First-principles data

According to r²SCAN, an ordered alloy with Sc substituting for 1 of 6 Ga atoms in GaN [P6<sub>3</sub>mc, no. 186] (hexagonal wurtzite, P31m-symmetric Ga<sub>5</sub>ScN<sub>6</sub> cell with no net charge, shear deformation in the (10-10)[-12-10] system, otherwise stress-free) has a Ga-N bond length (most elongated bond of this type) under a shear strain of 0% of 1.982 angstrom, a Ga-N bond length (most elongated bond of this type) under a shear strain of 1.4% of 1.986 angstrom, a Ga-N bond length (most elongated bond of this type) under a shear strain of 3.5% of 1.993 angstrom, a Ga-N bond length (most elongated bond of this type) under a shear strain of 7% of 2.004 angstrom, a Ga-N bond length (most elongated bond of this type) under a shear strain of 10.5% of 2.016 angstrom and a Ga-N bond length (most elongated bond of this type) under a shear strain of 14% of 2.028 angstrom.